Simulation summary

[r²SCAN] N substituting for O near the interface of Al₂O₃ on Al₀.₂₅Ga₀.₇₅N(0001), 0.7 Å into the amorphous Al2O3 from interface 1, the Ga face, (0001), of Al0.25Ga0.75N against Al2O3, at a site bonded to 2 Al + 1 Ga (remark: one site in one model; one charge is only metastable; the glass itself may hold the carrier; a lower electronic state wasn't relaxed; the same calculation in HSE06 missed its lab check): Fermi level position above the Al₀.₂₅Ga₀.₇₅N VBM where the stable charge state changes between +3 and +2 = -0.30 eV
[r²SCAN] an Al vacancy near the interface of SiO2 on the polar faces of Al0.25Ga0.75N, 5.8 Å into the Al0.25Ga0.75N from interface 1, the metal face, (0001), of Al0.25Ga0.75N against SiO2, at a site bonded to 4 N (remark: one site in one model; a metastable level in HSE06; the defect moves or rebonds away from this site; not converged with the cell's size; a broken-symmetry spin state; the same calculation in HSE06 missed its lab check): Fermi level position above the Al₀.₂₅Ga₀.₇₅N VBM where the stable charge state changes between +2 and +1 = 0.43 eV
[r²SCAN] near-interface V_Ga-H defect at Si₃N₄ on the polar faces of Al₀.₂₅Ga₀.₇₅N, 3.2 Å into the Al0.25Ga0.75N from interface 1, the metal face, (0001), of Al0.25Ga0.75N against Si3N4 (remark: one site in one model; the defect moves or rebonds away from this site; includes a wider rearrangement of the stack; a broken-symmetry spin state; the same calculation in HSE06 missed its lab check): Fermi level position above the Al₀.₂₅Ga₀.₇₅N VBM where the stable charge state changes between +4 and +1 = 0.48 eV